Within HSE06, Sr2Hg2PbBi (space group P3m1) is found to have a density of 8.69 g/cm³.

Cu2SnTe3 (space group Imm2) was studied in r2SCAN+rVV10, where its width of the energy window where the principal components of Re ε differ in sign equals 0.00 eV, its C* value in CIELAB colour space equals 6, its lightness index L* equals 65, its a* value equals -3, its b* equals -5 and its α_sol (flat surface) equals 63 %.

Within a calculation of effective masses (r2SCAN on HSE06+D3's structure, without spin-orbit coupling), LiTlSe (space group Pnma) is found to have a minimum eigenvalue of the hole effective-mass tensor of 0.33 m_0, an effective hole mass m_h* along the direction of largest mass of 1.60 m_0, a splitting between the top two valence bands at the VBM of 0.83 eV, a minimum energy separation to the next conduction band for states near the CBM of 0.00 eV, a smallest energy separation to the next band among states near the valence band maximum of 0.51 eV and a direction-averaged effective mass of electrons or holes, whichever is heavier (r2SCAN) of 0.46 m_0.

TiP2S6 (space group Fdd2) was studied in r2SCAN+rVV10, where its heat of formation equals -0.69 eV atom⁻¹.

Ti4ON3 (space group Pm-3m) was studied in r2SCAN, where its density equals 5.44 g/cm³, its cohesive energy (E_coh) equals 6.59 eV atom⁻¹ and its DOS at E_F equals 0.47 per eV per atom.

VS (space group Pnma) was studied in PBEsol, where its heat of formation equals -1.05 eV atom⁻¹. In the lab, VS (phase not stated) shows a formation enthalpy of -188 kJ/mol (298 K).

Within HSE06, Li5InO4 (space group I-42m) is found to have a calculated E_gap of 4.58 eV.

Within r2SCAN, aluminum monophosphide (space group P4_2/mnm) is found to have a heat of formation of -0.67 eV atom⁻¹. As measured, AlP (F-43m) has a formation enthalpy of -166.5 kJ/mol (single crystal, 298 K).

NaRaCoH6 (space group F-43m) was studied in r2SCAN, where its average volume per atom equals 13.0 Å³/atom.

strontium hydride fluoride (space group P4/nmm) was studied in r2SCAN, where its net magnetization equals 0.00 μB/atom.

LiRaBr3 (space group R-3c) was studied in r2SCAN+rVV10, where its heat of formation equals -2.18 eV atom⁻¹.

Within r2SCAN, CaMg2As2 (space group P-3m1) is found to have a net magnetization of 0.00 μB/atom.

RbSnP (space group P6_3mc) was studied in HSE06, where its calculated E_gap equals 1.30 eV.

Mo2AlB (space group P6_3/mmc) was studied in PBEsol, where its heat of formation equals -0.28 eV atom⁻¹.

Within HSE06+D3, RbNaTe (space group P6_3/mmc) is found to have a calculated min. direct gap of 2.67 eV, a density of 4.03 g/cm³ and an energy relative to competing phases of 48 meV per atom.

CuScS2 (space group P3m1) was studied in r2SCAN, where its ε_elec from r2SCAN equals 9.34.